Simulation summary

Crystal; Space group; Functional; Result
NbV₂Ru₃; P4/mmm, tetragonal; r2SCAN; "mean Bader basin volume (Nb) 14.7 Å³; mean Bader basin volume (V) 8.9 Å³; mean Bader basin volume (Ru) 17.6 Å³"
ScRu2Si2; I4/mmm; r2SCAN; "mean Bader basin volume (Sc) 11.5 Å³; mean Bader basin volume (Ru) 20.0 Å³; mean Bader basin volume (Si) 13.4 Å³"
Fe₃S₄; P1̄, triclinic; r2SCAN; "mean Bader basin volume (Fe) 10.0 Å³; mean Bader basin volume (S) 24.1 Å³"
SmCoIn5; P4/mmm; r2SCAN; "mean Bader basin volume (Sm) 19.7 Å³; mean Bader basin volume (Co) 15.9 Å³; mean Bader basin volume (In) 24.2 Å³"
Ag₂HgGeTe₄; I4̄, tetragonal; r2SCAN+rVV10; "mean Bader basin volume (Ag) 25.4 Å³; mean Bader basin volume (Hg) 29.3 Å³; mean Bader basin volume (Ge) 21.1 Å³; mean Bader basin volume (Te) 38.1 Å³"
Co₂Fe₃P₆TeO₂₄; P1, triclinic; r2SCAN+U; "mean Bader basin volume (Co) 10.8 Å³; mean Bader basin volume (Fe) 7.5 Å³; mean Bader basin volume (P) 2.8 Å³; mean Bader basin volume (Te) 12.2 Å³; mean Bader basin volume (O) 15.1 Å³"
LaGeTe₃; P2₁/c, monoclinic; r2SCAN+rVV10; "mean Bader basin volume (La) 24.0 Å³; mean Bader basin volume (Ge) 19.0 Å³; mean Bader basin volume (Te) 40.0 Å³"
BaYCuSeS₂; Cmcm, orthorhombic; r2SCAN; "mean Bader basin volume (Ba) 26.7 Å³; mean Bader basin volume (Y) 14.5 Å³; mean Bader basin volume (Cu) 13.8 Å³; mean Bader basin volume (Se) 30.5 Å³; mean Bader basin volume (S) 30.8 Å³"
Ni5V(PO4)6; R3; r2SCAN+U; "mean Bader basin volume (Ni) 8.8 Å³; mean Bader basin volume (V) 6.3 Å³; mean Bader basin volume (P) 2.8 Å³; mean Bader basin volume (O) 14.6 Å³"
Dy₃Cu₃Sb₄; I4̄3d, cubic; r2SCAN; "mean Bader basin volume (Dy) 17.1 Å³; mean Bader basin volume (Cu) 15.8 Å³; mean Bader basin volume (Sb) 29.5 Å³"
SrPd4P6; C2/c; r2SCAN; "mean Bader basin volume (Sr) 17.4 Å³; mean Bader basin volume (Pd) 18.0 Å³; mean Bader basin volume (P) 17.0 Å³"
Ag₄Al; I4/m, tetragonal; r2SCAN; "mean Bader basin volume (Ag) 18.0 Å³; mean Bader basin volume (Al) 11.9 Å³"
CoHf₃S₆; R3̄, rhombohedral; r2SCAN; "mean Bader basin volume (Co) 11.2 Å³; mean Bader basin volume (Hf) 12.3 Å³; mean Bader basin volume (S) 24.3 Å³"
TlAgBaI₄; P2₁/m, monoclinic; r2SCAN+rVV10; "mean Bader basin volume (Tl) 33.3 Å³; mean Bader basin volume (Ag) 23.8 Å³; mean Bader basin volume (Ba) 29.3 Å³; mean Bader basin volume (I) 48.0 Å³"
Ca₂ScRh₅Ge₂; P4/mbm, tetragonal; r2SCAN; "mean Bader basin volume (Ca) 12.4 Å³; mean Bader basin volume (Sc) 10.8 Å³; mean Bader basin volume (Rh) 21.8 Å³; mean Bader basin volume (Ge) 13.6 Å³"
RhPtBi₆; C2/m, monoclinic; r2SCAN+rVV10; "mean Bader basin volume (Rh) 20.8 Å³; mean Bader basin volume (Pt) 24.6 Å³; mean Bader basin volume (Bi) 30.8 Å³"
Fr2MnBr4; P21/m; r2SCAN+U+rVV10; "mean Bader basin volume (Fr) 44.2 Å³; mean Bader basin volume (Mn) 14.8 Å³; mean Bader basin volume (Br) 43.2 Å³"
Nb₅Mo₄Rh; P4/mmm, tetragonal; r2SCAN; "mean Bader basin volume (Nb) 14.8 Å³; mean Bader basin volume (Mo) 18.2 Å³; mean Bader basin volume (Rh) 19.3 Å³"
Sc₂Ta₄Sn₃C₃; C2/c, monoclinic; r2SCAN; "mean Bader basin volume (Sc) 10.2 Å³; mean Bader basin volume (Ta) 14.6 Å³; mean Bader basin volume (Sn) 25.4 Å³; mean Bader basin volume (C) 12.9 Å³"
La₃MgTi₄O₁₂; P1, triclinic; r2SCAN+U; "mean Bader basin volume (La) 17.3 Å³; mean Bader basin volume (Mg) 5.7 Å³; mean Bader basin volume (Ti) 7.6 Å³; mean Bader basin volume (O) 12.8 Å³"
Dy₄RhIn; F4̄3m, cubic; r2SCAN; "mean Bader basin volume (Dy) 22.5 Å³; mean Bader basin volume (Rh) 31.7 Å³; mean Bader basin volume (In) 34.3 Å³"
spinel CdSc₂S₄; -; r2SCAN; "mean Bader basin volume (Cd) 20.4 Å³; mean Bader basin volume (Sc) 10.1 Å³; mean Bader basin volume (S) 28.9 Å³"
Y8Ge5P; I-4; r2SCAN; "mean Bader basin volume (Y) 17.0 Å³; mean Bader basin volume (Ge) 34.4 Å³; mean Bader basin volume (P) 31.9 Å³"
Rb₂Ac₂USe₆; C2/m, monoclinic; r2SCAN+rVV10; "mean Bader basin volume (Rb) 30.2 Å³; mean Bader basin volume (Ac) 26.2 Å³; mean Bader basin volume (U) 21.3 Å³; mean Bader basin volume (Se) 42.3 Å³"